- 2H-niobium disulfide, Gd_Nb, site fraction 1/8: HSE06+D3(BJ) (remark: doubtful) net spin magnetic moment per cell 3.344 μB
- Fe13Sn3 [Pm-3m, No. 221]: PET-OMat-S (machine-learned potential) enthalpy of formation 0.1 eV per atom